Calculated properties

α-Al2O3, C substitutional on O complexed with H at an interstitial site (C_{O}–H_{i}), charge 0, C1 symmetry, local vibrational mode: the highest of 2, mainly a stretch of C-H by r2SCAN meta-GGA -> proportion of the vibrational mode's kinetic energy localised on the hydrogen of the defect 0.93, proportion of the vibrational mode's kinetic energy localised on the carbon of the defect 0.07, inclination to the c axis of the motion of the hydrogen atom in the defect 53 degrees
α-quartz SiO2 (space group P3221, No. 154), C substitutional on Si complexed with a N substitutional on O (CSi–NO), charge 0, C1 symmetry, local vibrational mode: the highest of 4, in a phonon gap by r2SCAN meta-GGA -> proportion of the vibrational mode's kinetic energy localised on the carbon of the defect 0.52, KE(O)/KE(mode) for O at 1.40 Å from defect C (higher ratio of 2 such atoms) 0.17, fractional contribution to the mode's kinetic energy from the smaller contributor of 2 oxygen atoms 1.40 Å from the defect's carbon 0.07, inclination to the c axis of the motion of the carbon atom in the defect 55 degrees
beta-Si3N4 (space group P63/m), P on Si's site next to P on Si's site, charge -2, C1 symmetry, local vibrational mode: the 4th highest of 4 found about its light atoms, in a phonon gap by r2SCAN meta-GGA (remark: further local modes may be missing) -> KE(N)/KE(mode) for N at 1.70 Å from defect P (higher ratio of 2 such atoms) 0.34, fractional contribution to the mode's kinetic energy from the smaller contributor of 2 nitrogen atoms 1.70 Å from the defect's phosphorus 0.27, proportion of the vibrational mode's kinetic energy localised on the phosphorus of the defect 0.11
wurtzite ZnO, Sn substitutional on Zn complexed with H at an interstitial site (Sn_{Zn}–H_{i}), charge +1, Cs symmetry, local vibrational mode: the 3rd highest of 4, a bend or wag of H across its bond to O by r2SCAN meta-GGA -> proportion of the vibrational mode's kinetic energy localised on the hydrogen of the defect 0.90, fraction of the mode's kinetic energy on one O atom 0.97 Å from the defect H atom 0.06, inclination to the c axis of the motion of the hydrogen atom in the defect 89 degrees
monoclinic HfO2, H at an interstitial site complexed with a native O interstitial (H_{i}–O_{i}), charge +1, at a 3-fold site of O, C1 symmetry, local vibrational mode: the highest of 4, mainly a stretch of O-H by r2SCAN meta-GGA -> proportion of the vibrational mode's kinetic energy localised on the hydrogen of the defect 0.94, fraction of the mode's kinetic energy on one O atom 0.97 Å from the defect H atom 0.06
Si2N2O (space group Cmc21), N on O's site next to a vacancy of O, charge +1, Cs symmetry, local vibrational mode: the 2nd highest of 2, in a phonon gap by r2SCAN meta-GGA (remark: the structure may be metastable in r2SCAN; may lie within the host's longitudinal optical band) -> fraction of the mode's kinetic energy on a Si atom 1.61 Å from the defect's N atom (larger fraction of 2 such atoms) 0.29, lower of the kinetic energy distribution (KED) fractions for the 2 silicon atoms 1.61 Å from the defect's nitrogen 0.29, proportion of the vibrational mode's kinetic energy localised on the nitrogen of the defect 0.12
Si-I, N at an interstitial site complexed with O at an interstitial site (N_{i}–O_{i}), charge -1, Cs symmetry, local vibrational mode: the 2nd highest of 5 by r2SCAN meta-GGA -> proportion of the vibrational mode's kinetic energy localised on the nitrogen of the defect 0.77, kinetic energy fraction of the mode localized on a Si neighbor at 1.64 Å from the defect O 0.12, kinetic energy fraction of the mode localized on a Si neighbor at 1.74 Å from the defect N 0.07, proportion of the vibrational mode's kinetic energy localised on the oxygen of the defect 0.03, angle between ⟨110⟩ and the displacement of the defect N atom 8 degrees
monoclinic HfZrO4 (space group Pc, No. 7), Sr substitutional on Hf complexed with H at an interstitial site (Sr_{Hf}–H_{i}), polar orthorhombic phase, Hf and Zr in alternate (001) planes, charge -1, C1 symmetry, local vibrational mode: the highest of 2, mainly a stretch of O-H by r2SCAN meta-GGA -> proportion of the vibrational mode's kinetic energy localised on the hydrogen of the defect 0.94, fraction of the mode's kinetic energy on one O atom 0.97 Å from the defect H atom 0.06
monoclinic InGaZnO4 (space group P2/m, No. 10), Si substitutional on Ga complexed with an O monovacancy (SiGa–VO), Ga and Zn ordered in rows, charge +1, C1 but nearly Cs symmetry, local vibrational mode: the 4th highest of 4, mostly of atoms other than the defect's Si by r2SCAN meta-GGA -> KE(O)/KE(mode) for O at 1.65 Å from defect Si (higher ratio of 2 such atoms) 0.37, fractional contribution to the mode's kinetic energy from the smaller contributor of 2 oxygen atoms 1.65 Å from the defect's silicon 0.35, fraction of the mode's kinetic energy on one O atom 1.63 Å from the defect Si atom 0.12, fraction of the mode's kinetic energy on one O atom 1.64 Å from the defect Si atom 0.09, proportion of the vibrational mode's kinetic energy localised on the silicon of the defect 0.06
HfSiO4 (space group I41/amd), Si on Hf's site, charge 0, Cs symmetry, local vibrational mode: the 3rd highest of 4, mostly of atoms other than the defect's Si, in a phonon gap by r2SCAN meta-GGA (remark: the structure may be metastable in r2SCAN) -> modal kinetic energy fraction (one Si at 2.55 Å from the defect Si) 0.03
4H-SiC (space group P63mc, No. 186), Al substitutional on Si complexed with a B substitutional on Si (AlSi–BSi), 4H polytype, charge 0, Cs symmetry, local vibrational mode: the 2nd highest of 3, in a phonon gap by r2SCAN meta-GGA (remark: the structure may be metastable in r2SCAN) -> kinetic energy fraction of the mode localized on a C neighbor at 1.68 Å from the defect B 0.42, kinetic energy fraction of the mode localized on a C neighbor at 1.66 Å from the defect B 0.18, proportion of the vibrational mode's kinetic energy localised on the boron of the defect 0.12
zinc-blende InP (space group F-43m), Be on In's site next to interstitial H, charge 0, C3v symmetry, local vibrational mode: the 7th highest of 7 found about its light atoms, mostly of atoms other than the defect's H and Be, in a phonon gap by r2SCAN meta-GGA (remark: further local modes may be missing) -> kinetic energy fraction of the mode localized on a P neighbor at 1.42 Å from the defect H 0.70, modal KE fraction (nearby In, maximum of 3 values) 0.08, mode kinetic energy fraction on the 2nd-largest contributor of 3 nearby In atoms 0.07, fraction of the mode's kinetic energy on a nearby In atom (3rd largest contribution among 3 such atoms) 0.07, proportion of the vibrational mode's kinetic energy localised on the hydrogen of the defect 0.02
beta-Ga2O3 (space group C2/m), C on O's site next to interstitial H, charge +1, at a 3-fold site of O, C1 symmetry, local vibrational mode: the highest of 4, mainly a stretch of O-H by r2SCAN meta-GGA -> proportion of the vibrational mode's kinetic energy localised on the hydrogen of the defect 0.92, fraction of the mode's kinetic energy on one O atom 1.04 Å from the defect H atom 0.07
2H-MoS2 (space group P63/mmc), interstitial H, 2H polytype, at the measured lattice, charge +1, C3v symmetry, local vibrational mode: the highest of 2, mainly a stretch of S-H by r2SCAN meta-GGA -> proportion of the vibrational mode's kinetic energy localised on the hydrogen of the defect 0.97, fraction of the mode's kinetic energy on one S atom 1.36 Å from the defect H atom 0.03, inclination to the c axis of the motion of the hydrogen atom in the defect 0 degrees
monoclinic ZrO2 (space group P21/c), Nb on Zr's site next to interstitial H, charge -1, C1 symmetry, local vibrational mode: the 2nd highest of 3 by r2SCAN meta-GGA -> proportion of the vibrational mode's kinetic energy localised on the hydrogen of the defect 0.95, fraction of the mode's kinetic energy on one O atom 2.14 Å from the defect H atom 0.03
zinc-blende GaAs (space group F-43m, No. 216), C substitutional on As complexed with H at an interstitial site (C_{As}–H_{i}), charge 0, C3v symmetry, local vibrational mode: the 3rd highest of 4, 2-fold degenerate by r2SCAN meta-GGA -> proportion of the vibrational mode's kinetic energy localised on the carbon of the defect 0.73, proportion of the vibrational mode's kinetic energy localised on the hydrogen of the defect 0.18, largest single-atom fractional contribution to the mode kinetic energy among the 3 Ga neighbors 2.04 Å away from the C of the defect 0.03, fraction of the mode's kinetic energy on a Ga atom 2.04 Å from the defect's C atom (2nd largest fraction among 3 such atoms) 0.03, kinetic energy fraction of the mode localised on the 3rd largest contributor of the 3 Ga neighbours at 2.04 Å from the defect C 0.03
rutile SnO2 (space group P42/mnm, No. 136), C substitutional on O (CO), charge +2, C1 symmetry, local vibrational mode: the 2nd highest of 3, mainly a stretch of O-C by r2SCAN meta-GGA -> proportion of the vibrational mode's kinetic energy localised on the carbon of the defect 0.65, fraction of the mode's kinetic energy on one O atom 1.31 Å from the defect C atom 0.34, inclination to the c axis of the motion of the carbon atom in the defect 32 degrees
wurtzite GaN (space group P63mc), B on Ga's site next to F on N's site, charge +2, Cs symmetry, local vibrational mode: the 4th highest of 9 by r2SCAN meta-GGA (remark: may lie within the host's longitudinal optical band) -> proportion of the vibrational mode's kinetic energy localised on the boron of the defect 0.56, KE(N)/KE(mode) for N at 1.53 Å from defect B (higher ratio of 2 such atoms) 0.12, fractional contribution to the mode's kinetic energy from the smaller contributor of 2 nitrogen atoms 1.53 Å from the defect's boron 0.10, fraction of the mode's kinetic energy on one N atom 1.52 Å from the defect B atom 0.10, inclination to the c axis of the motion of the boron atom in the defect 72 degrees
bixbyite In2O3, N substitutional on O complexed with H at an interstitial site (N_{O}–H_{i}), charge 0, C1 symmetry, local vibrational mode: the highest of 4, mainly a stretch of N-H by r2SCAN meta-GGA -> proportion of the vibrational mode's kinetic energy localised on the hydrogen of the defect 0.94, proportion of the vibrational mode's kinetic energy localised on the nitrogen of the defect 0.06, angle between ⟨111⟩ and the displacement of the defect H atom 5 degrees
zinc-blende SiGe (space group F-43m), interstitial H next to interstitial O, an ordered alloy, charge -1, Cs symmetry, local vibrational mode: the 8th highest of 8, mostly of atoms other than the defect's H and O, in a phonon gap by r2SCAN meta-GGA -> kinetic energy fraction of the mode localized on a Si neighbor at 1.60 Å from the defect H 0.46, modal KE fraction (nearby Ge, maximum of 3 values) 0.12, mode kinetic energy fraction on the 2nd-largest contributor of 3 nearby Ge atoms 0.12, fraction of the mode's kinetic energy on a nearby Ge atom (3rd largest contribution among 3 such atoms) 0.08, kinetic energy fraction of the mode localized on a Ge neighbor at 1.81 Å from the defect O 0.06, proportion of the vibrational mode's kinetic energy localised on the oxygen of the defect 0.05
2H-WSe2 (space group P63/mmc), P on Se's site next to interstitial H, 2H polytype, at the measured lattice, charge 0, C3v symmetry, local vibrational mode: the 2nd highest of 4, a bend or wag of H across its bond to P, 2-fold degenerate by r2SCAN meta-GGA -> proportion of the vibrational mode's kinetic energy localised on the hydrogen of the defect 0.94, proportion of the vibrational mode's kinetic energy localised on the phosphorus of the defect 0.06
cubic Y2O3 (space group Ia-3, No. 206), Al substitutional on Y complexed with a Si substitutional on Y (AlY–SiY), charge -1, C1 symmetry, local vibrational mode: the highest of 5 found about its light atoms by r2SCAN meta-GGA (remark: the structure may be metastable in r2SCAN) -> fraction of the mode's kinetic energy on one O atom 1.73 Å from the defect Si atom 0.33, fraction of the mode's kinetic energy on one O atom 1.79 Å from the defect Al atom 0.25, proportion of the vibrational mode's kinetic energy localised on the silicon of the defect 0.13, proportion of the vibrational mode's kinetic energy localised on the aluminum of the defect 0.11, fraction of the mode's kinetic energy on one O atom 1.82 Å from the defect Al atom 0.03, fraction of the mode's kinetic energy on one O atom 1.80 Å from the defect Si atom 0.03